Calculated properties

| Crystal | Case | Method | Remark | Result |
|---|---|---|---|---|
| hydroxylated monoclinic HfO2(001), with 7.6 bridging OH per nm² | surface Hf atom (bonded to 6 O; 1.5 Å below the adsorbate-free surface's top heavy atom) beside the adsorbed product of the step O-H* + (O)2HfCl2* → (O)3HfCl* + HCl (earlier: HfCl4 binds at O-H and loses Cl as HCl, then the grafted group loses Cl as HCl to another O-H), coverage 0.95 per nm² | HSE06 ΔSCF on r²SCAN+rVV10 geometries | its lab check passed, but had no case like this; the product may have lower forms; less sure for a transition metal in a compound | ΔEB(Hf 4f7/2) relative to the substrate line -0.24 eV |
| amorphous SiO2 surface with an OH density of 4.1 nm⁻² | etch step (*O)SiF3 + HF(g) + NH3(g) → *OH + NH3(g) + SiF4(g) (HF breaking the last Si-O back bond, with NH3 as the proton's relay; once the site has reacted with 2 HF), Si site, starting bonds (Å): F 1.57, F 1.57, F 1.57, O 1.59, cell 1.45 nm² | ωB97M-V//r²SCAN+rVV10 | not checked against measurements; a proton is already shared or passed in the adsorbed state; a structure isn't fully relaxed; one patch of a glass that a learned potential made; one site of one small amorphous model; the surface is metastable, as it has a lower form | coadsorption energy of the two molecules before reaction (negative = bound) -1.57 eV |